Calculated properties

crystal	space group	theory	remark	formation energy [eV atom⁻¹]	expt.
AlGa2Sb3	P3m1	SCAN	doubtful: it includes the strain energy of another functional's geometry	-0.17	-
AsBaFe2P	I4mm	DFT (LDA)	doubtful: it includes the strain energy of another functional's geometry	-0.83	-
α-quartz O2Si	P3221	PBE+D3(BJ)	doubtful: it includes the strain energy of another functional's geometry	-2.62	formation enthalpy -217.5 kcal/mol, or -3.144 eV/atom (α-quartz, rotating-bomb calorimetry)
AsSe3Tl3	R3m	DFT-PBE	-	-0.30	-
LuTe	P63/mmc	DFT-PBE	-	-1.12	-
Al3In2P3Sb2	Cm	MS2	doubtful: it includes the strain energy of another functional's geometry	-0.34	-
La4PN3	Pm-3m	PET-OMAD-S (machine-learned potential)	-	-1.05	-
CNNbTi	R3m	MACE-MPA-0 (machine-learned potential)	-	-1.08	-
C2O6Ti	C222	DFT-PBE	-	-1.53	-
AgAlLi2	F-43m	PBE+D4	doubtful: it includes the strain energy of another functional's geometry	-0.21	-
Nb3V	Pmma	PET-OMat-S (machine-learned potential)	-	0.05	-
BrCs2I5PbSn	Pmmm	revPBE+D3(BJ)	-	-1.56	-